DFT results

Compound & Space group & Theory & Result & lab value \\
\hline
6H-Ba₃NdRu₂O₉ & - & r2SCAN & main component Vzz of the EFG tensor at Ru -9.94 ×10²¹ V/m²; ruthenium electric field gradient (EFG) asymmetry parameter 0.08; absolute value of eQV_zz/h at the ruthenium nucleus 111 MHz; maximum ruthenium nuclear quadrupole resonance (NQR) frequency 33.1 MHz & - \\
LiAgPuF₆ & P3̄1c, no. 163 & r2SCAN & effective DOS Nv (T = 300 K) 9.4e+20 cm⁻³; splitting between the top valence band and the next same-spin band 0.00 eV; E_VBM − E_VBM(opposite spin) 0.12 eV & - \\
CoRhAs & F-43m & r2SCAN & shortest Co–As bond length 2.41 Å; shortest Rh–As bond length 2.41 Å & - \\
trigonal Ge₄Sb₂Te₇ & - & r2SCAN+rVV10 shifted to the HSE06 gap & refractive index n (λ → ∞) 7.04; high-frequency relative permittivity 49.6; 589 nm refractive index 4.31; zero-frequency electronic birefringence Δn(0) 0.444; birefringence at 589 nm 0.595; photon energy hν at the 1 per micron onset of direct absorption 0.59 eV & Ge4Sb2Te7 (amorphous): refractive index 3.4 (film, at 405 nm, 298 K) \\
Y₄AuBiSe₂ & P2/m, no. 10 & r2SCAN+rVV10 & DOS at the Fermi level 0.49 per eV per atom & - \\
In₂Sn₅Bi₂ & C2/m, no. 12 & r2SCAN+rVV10 & 450 nm reflectance 82 %; 550 nm reflectance 80 %; 633 nm reflectance 80 %; 650 nm reflectance 79 % & - \\
TaRhB3 & Cmcm & r2SCAN & DOS at the Fermi level 0.20 per eV per atom & - \\
Cs₄(HSeO₄)₂(H₃AsO₄)(SeO₄) & P2₁, no. 4 & r2SCAN shifted to the HSE06 gap & refractive index n at 27° from [100] (λ = 589 nm) 1.60; refractive index nb at 589 nm 1.62; refractive index at 589 nm at 21° to the c axis 1.63 & - \\